Simulation summary

Task: estimate the r²SCAN+rVV10 result for CoAlCrBSe$_{6}$ [P$\bar{1}$].
Answer: total magnetic moment per atom 0.00 μB/atom

Task: estimate the DFT-r2SCAN result for ZnNbF$_{6}$ [P2$_{1}$/c] (remark: the magnetic order is undecided).
Answer: maximum local magnetic moment 0.51 μB, J$_{s}$ 0.00 T and lowest energy among non-FM spin configurations, referenced to FM 0.0 meV per magnetic atom

Q: What does DFT-HSE06 give for ordered Mg$_{0.25}$Zn$_{0.75}$Se [I$\bar{4}$2m]?
A: The calculated band gap E$_{g}$ is 2.68 eV.

Task: estimate the DFT-r2SCAN result for Ca$_{3}$Ru [R$\bar{3}$m].
Answer: atomic volume 35.9 Å³ per atom